Task: estimate the PBEsol + defect scattering theory result for Nb vacancy in Nb3Al (Pm-3n) (remark: not checked against measurements; the lattice has imaginary phonons in one or more functionals; may not be converged with the cell's size).
Answer: residual resistivity per atomic percent in the dilute limit 20.7 μΩ cm per at.%

Task: estimate the r²SCAN result for interstitial O in β-Ga2O3 (C2/m) (in its lowest form at each charge) (remark: the supercell may bias an open shell's anisotropy; not checked against measurements).
Answer: biaxial strain coefficient of the formation energy ((001) plane, tensile strain positive) in charge state +1, Fermi energy at the valence-band maximum -136 meV/% and formation energy strain slope, uniaxial tension ∥ [100], q = +1, EF − E_VBM = 0 -18 meV/%

Task: estimate the r2SCAN+rVV10 result for the reaction Nb-O + H2O → Nb-OH + H-O of one molecule with one Nb-O bond in Nb2O5 (amorphous) (for one representative 2 Å Nb–O bond, attacked Nb coordinated by 6 O, leaving O by 2 Nb, Nb–O–Nb angle 163°) (remark: not checked against measurements; a learned potential made the glass; other bonds change too; the search is unsure in glasses with a metal).
Answer: E(pre-reaction complex) − E(empty glass) − E(free molecule) -0.87 eV

Task: estimate the rev-vdW-DF2 result for cyclo[CH2CH2CH2CH2CHCH] adsorbed on Si-terminated tetragonal WSi2(112) (remark: this method missed its lab check).
Answer: surface binding energy of the adsorbate, Eb (negative if bound) -1.36 eV and formation energy relative to CH4(g) and H2(g) 3.87 eV